{"compound": "TiCl4 adsorbed on Ir(111)-(2×2)-O with 0.25 ML O in fcc hollows", "system": "adsorbed without dissociation, 0.98/nm²", "method": "vdW-DF2", "remark": "not checked against measurements", "adsorption energy (negative if bound) [eV]": -1.01}
{"compound": "atomic N adsorbed on Si0.5Ge0.5(100)-(2×1), with one Cl on each dimer atom", "system": "coverage 0.82 per nm²", "method": "rev-vdW-DF2//r2SCAN+rVV10", "remark": "not checked against measurements; one random arrangement of the alloy; a bond of the surface opens", "adsorption energy (negative if bound) [eV]": -4.96, "adsorption energy (against half a free N2 molecule) [eV]": 0.20}